wurtz-stannite AgCd2GaS4, -4.5% equibiaxial strain in (001), other strain components zero / MACE-MPA-0 (machine-learned potential) / strain energy: 40.05 meV per atom / avg. in-plane stress (+ = tension): -6.407 GPa
monoclinic Cd4HgS4Te (Cm, #8), (001) in-plane biaxial strain of -1.6% / SevenNet-0+D3(BJ) (machine-learned potential) / strain energy: 2.018 meV per atom / avg. in-plane stress (+ = tension): -0.745 GPa
cubic MnZnGa4O8 (F-43m, #216), (111) in-plane biaxial strain of -1% / MACE-MPA-0 (machine-learned potential) / strain energy: 2.155 meV per atom / avg. in-plane stress (+ = tension): -3.156 GPa
orthorhombic TiSiGe (Fdd2, #43), +3% [100] uniaxial strain, lateral dimensions fixed / LDA (remark: doubtful) / strain energy: 10.36 meV per atom
orthorhombic La4Ir3Zn (Pmm2, #25), under uniaxial strain of +3% in the [100] direction / PET-MAD-S 1.6 (machine-learned potential) / strain energy: 3.407 meV per atom / axial stress under uniaxial loading (tensile positive): 1.345 GPa
tetragonal Sr4Zr3O10 (I4/mmm, #139), +2% [110] uniaxial strain, lateral dimensions fixed / PET-MAD-S 1.6 (machine-learned potential) / strain energy: 4.435 meV per atom / axial stress under uniaxial loading (tensile positive): 4.701 GPa
hexagonal Hf2RuAl3 (P63/mmc, #194), +3.6% [11-20] uniaxial strain, lateral dimensions fixed / PET-OMat-S (machine-learned potential) / strain energy: 14.76 meV per atom / axial stress under uniaxial loading (tensile positive): 7.425 GPa
monoclinic C5FeO5 (C2/c, #15), (100) in-plane biaxial strain of +1.2% / r²SCAN+rVV10 / strain energy: 0.306 meV per atom / avg. in-plane stress (+ = tension): 0.256 GPa
orthorhombic La2Ni3 (Cmce, #64), +2% [001] uniaxial strain, lateral dimensions fixed / MACE-MPA-0 (machine-learned potential) / strain energy: 1.963 meV per atom / axial stress under uniaxial loading (tensile positive): 1.610 GPa
TiCo (Pm-3m), -3.6% uniaxial strain along [111] / GGA-PBEsol / strain energy: 10.42 meV per atom / axial stress under uniaxial loading (tensile positive): -7.232 GPa
omega-phase Ti, shear strain of +1.2% between the [11-20] and [1-100] directions / GFN1-xTB (tight binding) / strain energy: 0.450 meV per atom / shearing stress (τ): 0.646 GPa
Bi2O2ClBr, two-dimensional (2D) nanosheet, biaxially strained in plane by -2% / LDA / strain energy: 8.730 meV per atom / average in-plane stress (tensile positive): -2.942 N/m
TiIr2Ga (I4/mmm), -2% uniaxial strain along [001] / PET-OMat-S (machine-learned potential) / strain energy: 2.849 meV per atom / axial stress under uniaxial loading (tensile positive): -3.116 GPa
orthorhombic K2BaIrO5 (Immm, #71), (001) in-plane biaxial strain of +1% / MACE-MPA-0 (machine-learned potential) / strain energy: 1.598 meV per atom / avg. in-plane stress (+ = tension): 1.494 GPa
Cd2Hg2S3Se (Pm), -2.25% biaxial strain in the (010) plane, other dimensions held / LDA / strain energy: 8.794 meV per atom / avg. in-plane stress (+ = tension): -2.262 GPa
Ca2SnO4 (Pbam), +1% biaxial strain in the (100) plane / rigid-ion Morse (force field) / strain energy: 2.015 meV per atom / avg. in-plane stress (+ = tension): 2.429 GPa
HfCo4Ge6 (I-42m), +1% uniaxial strain along [110] / MACE-MPA-0 (machine-learned potential) / strain energy: 0.519 meV per atom / axial stress under uniaxial loading (tensile positive): 1.148 GPa
Ru7Pt (Fmm2), -2% uniaxial strain along [010] / PET-MAD-S 1.6 (machine-learned potential) / strain energy: 8.020 meV per atom / axial stress under uniaxial loading (tensile positive): -9.658 GPa
tetragonal Fe6GaGe (P4/mmm, #123), (001) in-plane biaxial strain of -1.5% / GGA-PBEsol / strain energy: 3.850 meV per atom / avg. in-plane stress (+ = tension): -3.634 GPa
Y2Ni2Ga3 (C2/m), +3% shear strain between [010] and [001] / PET-OMat-S (machine-learned potential) / strain energy: 3.505 meV per atom / shearing stress (τ): 2.091 GPa
monoclinic HfZr2PdNi3Sb4 (Pm, #6), (001) in-plane biaxial strain of +0.8% / PET-OMat-S (machine-learned potential) / strain energy: 1.094 meV per atom / avg. in-plane stress (+ = tension): 1.117 GPa
rhombohedral TiV3C3 (R3m, #160), (0001) in-plane biaxial strain of -3% / CHGNet 0.3.0 (machine-learned potential) / strain energy: 18.77 meV per atom / avg. in-plane stress (+ = tension): -10.07 GPa
monoclinic PdNi7Si8 (Cm, #8), (010) in-plane biaxial strain of +2% / MACE-MPA-0 (machine-learned potential) / strain energy: 3.877 meV per atom / avg. in-plane stress (+ = tension): 2.527 GPa
ZnAl2O4 spinel, under uniaxial strain of +1% in the [110] direction / PET-OMat-S (machine-learned potential) / strain energy: 0.826 meV per atom / axial stress under uniaxial loading (tensile positive): 2.724 GPa
tetragonal WCo2Zn (P4/mmm, #123), (001) in-plane biaxial strain of -0.8% / SevenNet-l3i5 (machine-learned potential) (remark: doubtful: it relaxed to a cell whose proportions differ from the given one's by over 8%) / strain energy: 1.969 meV per atom / avg. in-plane stress (+ = tension): -3.224 GPa
tetragonal Mg2HfPb (P4/mmm, #123), shear strain of +6.75% between the [100] and [001] directions / PET-OMAD-S (machine-learned potential) / strain energy: 12.53 meV per atom / shearing stress (τ): 2.752 GPa
rocksalt LuBi, -1.5% [001] uniaxial strain, lateral dimensions fixed / PET-OMAD-S (machine-learned potential) / strain energy: 2.859 meV per atom / axial stress under uniaxial loading (tensile positive): -2.013 GPa
Ga (R-3m), -1.5% biaxial strain in the (0001) plane / BEEF-vdW (remark: doubtful) / strain energy: 3.080 meV per atom
Ga3AlPAs3 (Pmm2), +3% uniaxial strain along [100] / PET-OMat-S (machine-learned potential) / strain energy: 6.452 meV per atom / axial stress under uniaxial loading (tensile positive): 2.951 GPa
hexagonal Ti6Al3C2N (P6322, #182), (0001) in-plane biaxial strain of -1.5% / PET-OMat-S (machine-learned potential) / strain energy: 6.430 meV per atom / avg. in-plane stress (+ = tension): -5.174 GPa
cubic Ca3GeO5 (P-43m, #215), -1.5% equibiaxial strain in (001), other strain components zero / r²SCAN / strain energy: 5.292 meV per atom / avg. in-plane stress (+ = tension): -3.610 GPa
PtFe15 (Pm-3m), +0.5% uniaxial strain along [001] / MEAM (force field) / strain energy: 0.147 meV per atom / axial stress under uniaxial loading (tensile positive): 0.783 GPa